At the r2SCAN on HSE06 geometries level, Cd on Ga's site next to interstitial Ga in wurtzite GaN [P63mc] (charge +1, spin 1/2, about Cs symmetry, nucleus: Cd with 3 N at 2.05 to 2.21 Å and 1 Ga at 2.43 Å, part of the defect, 2.43 Å from the atom with the most spin) (remark: this charge is never the stable one; the isotropic part lacks core polarization) shows a ¹¹¹Cd isotropic hyperfine coupling constant of 20.5 MHz and an anisotropic ¹¹¹Cd hyperfine coupling constant b (A∥ = a + 2b) of -11.8 MHz.
At the HSE06 level, Cd on Ga's site in beta-Ga2O3 [C2/m] (charge 0, spin 1/2, on the Ga site with 6 O at a mean 2.00 Å, about C1 symmetry, nucleus: Cd with 6 O at 2.11 to 2.26 Å, part of the defect, 2.17 Å from the atom with the most spin) (remark: the isotropic part lacks core polarization) shows a ¹¹¹Cd isotropic hyperfine coupling constant of 435 MHz and an anisotropic ¹¹¹Cd hyperfine coupling constant b (A∥ = a + 2b) of -55.9 MHz.
According to DD-PBE0 on HSE06 geometries, Cd on Si's site in zinc-blende SiGe [F-43m] (an ordered alloy, charge 0, spin 1, about C3v symmetry, nucleus: Cd with 4 Ge at 2.50 to 2.60 Å, part of the defect, 2.6 Å from the atom with the most spin) (remark: the ground state is unsure; probably depends on the cell's size; the isotropic part lacks core polarization) has a ¹¹¹Cd isotropic hyperfine coupling constant of 72.5 MHz and an anisotropic ¹¹¹Cd hyperfine coupling constant b (A∥ = a + 2b) of 24.4 MHz.